Simulation summary

We ran GGA-PBE on Cr₃Fe₄S₈Ti [P-3m1] (remark: not the ground state; doubtful: the cell and its end members may not have kept one structure) and found that its mixing enthalpy with respect to P-3m1 TiFeS₂ and P-3m1 CrFeS₂ is 1.619 meV/atom.